[r2SCAN] TaNbN2 [Fdd2]: density of states N(E) averaged over approximately EF ± 0.4 eV = 0.162 states/eV per atom